Q: What does BSE on r2SCAN give for WNCl$_{3}$ in #2?
A: The N K-edge linear dichroism is 9.54 Mb and the E$_{CBM}$ − E$_{peak}$ for the first N K-edge XANES peak (BSE) is 1.4 eV.

Q: What does BSE on r2SCAN give for ZnHfN$_{2}$ in #156?
A: The N K-edge linear dichroism is 2.15 Mb and the E$_{CBM}$ − E$_{peak}$ for the first N K-edge XANES peak (BSE) is 0.5 eV.

Q: What does BSE on r2SCAN give for ZnGa2GeN4 in I-42m?
A: The N K-edge linear dichroism is 0.56 Mb and the E$_{CBM}$ − E$_{peak}$ for the first N K-edge XANES peak (BSE) is -2.0 eV.

Q: What does BSE on r2SCAN give for KC3O5N4H in P-1?
A: The N K-edge linear dichroism is 9.53 Mb and the E$_{CBM}$ − E$_{peak}$ for the first N K-edge XANES peak (BSE) is 3.3 eV.

Q: What does BSE on r2SCAN give for Na$_{5}$WO$_{4}$N in #36?
A: The N K-edge linear dichroism is 6.82 Mb and the E$_{CBM}$ − E$_{peak}$ for the first N K-edge XANES peak (BSE) is 2.0 eV.

Task: estimate the BSE on r2SCAN result for CdIn$_{2}$GeN$_{4}$ in #121.
Answer: N K-edge linear dichroism 0.35 Mb and E$_{CBM}$ − E$_{peak}$ for the first N K-edge XANES peak (BSE) -3.2 eV

Q: What does BSE on r2SCAN give for chalcopyrite-type CuPN$_{2}$?
A: The N K-edge linear dichroism is 0.71 Mb and the E$_{CBM}$ − E$_{peak}$ for the first N K-edge XANES peak (BSE) is -1.1 eV.

Task: estimate the BSE on r2SCAN result for Na$_{6}$WN$_{4}$ in #137.
Answer: N K-edge linear dichroism 1.10 Mb and E$_{CBM}$ − E$_{peak}$ for the first N K-edge XANES peak (BSE) -0.2 eV

Task: estimate the BSE on r2SCAN result for cation-ordered wurtzite Zn$_{3}$WN$_{4}$.
Answer: N K-edge linear dichroism 1.38 Mb and E$_{CBM}$ − E$_{peak}$ for the first N K-edge XANES peak (BSE) 1.0 eV

Task: estimate the BSE on r2SCAN result for β-NbON.
Answer: N K-edge linear dichroism 1.46 Mb and E$_{CBM}$ − E$_{peak}$ for the first N K-edge XANES peak (BSE) -3.1 eV

Q: What does BSE on r2SCAN give for Zn2TaN3 in Cmc21?
A: The N K-edge linear dichroism is 1.10 Mb and the E$_{CBM}$ − E$_{peak}$ for the first N K-edge XANES peak (BSE) is -1.5 eV.

Task: estimate the BSE on r2SCAN result for Li3BN2 in P42/mnm.
Answer: N K-edge linear dichroism 4.64 Mb and E$_{CBM}$ − E$_{peak}$ for the first N K-edge XANES peak (BSE) 1.2 eV

Task: estimate the BSE on r2SCAN result for CaHfN$_{2}$ in #166.
Answer: N K-edge linear dichroism 0.49 Mb and E$_{CBM}$ − E$_{peak}$ for the first N K-edge XANES peak (BSE) -1.2 eV

Task: estimate the BSE on r2SCAN result for Si(CN$_{2}$)$_{2}$ in #224.
Answer: N K-edge linear dichroism 0.00 Mb and E$_{CBM}$ − E$_{peak}$ for the first N K-edge XANES peak (BSE) 3.6 eV

Q: What does BSE on r2SCAN give for In$_{2}$(CN$_{2}$)$_{3}$ in #167?
A: The N K-edge linear dichroism is 2.17 Mb and the E$_{CBM}$ − E$_{peak}$ for the first N K-edge XANES peak (BSE) is -0.9 eV.

Task: estimate the BSE on r2SCAN result for BaHf4N6 in Cmcm.
Answer: N K-edge linear dichroism 0.56 Mb and E$_{CBM}$ − E$_{peak}$ for the first N K-edge XANES peak (BSE) -2.5 eV

Q: What does BSE on r2SCAN give for AgNO$_{3}$ in #161?
A: The N K-edge linear dichroism is 20.55 Mb and the E$_{CBM}$ − E$_{peak}$ for the first N K-edge XANES peak (BSE) is 4.4 eV.

Q: What does BSE on r2SCAN give for Hf$_{2}$(CN$_{2}$)N$_{2}$ in #164?
A: The N K-edge linear dichroism is 5.44 Mb and the E$_{CBM}$ − E$_{peak}$ for the first N K-edge XANES peak (BSE) is 0.8 eV.

Q: What does BSE on r2SCAN give for ordered Ga$_{0.5}$Al$_{0.5}$N in #33?
A: The N K-edge linear dichroism is 2.22 Mb and the E$_{CBM}$ − E$_{peak}$ for the first N K-edge XANES peak (BSE) is -1.2 eV.

Task: estimate the BSE on r2SCAN result for ZnAl$_{2}$GeN$_{4}$ in #31.
Answer: N K-edge linear dichroism 1.46 Mb and E$_{CBM}$ − E$_{peak}$ for the first N K-edge XANES peak (BSE) -1.0 eV

Task: estimate the BSE on r2SCAN result for LaTiO$_{2}$N in #24.
Answer: N K-edge linear dichroism 2.16 Mb and E$_{CBM}$ − E$_{peak}$ for the first N K-edge XANES peak (BSE) -0.3 eV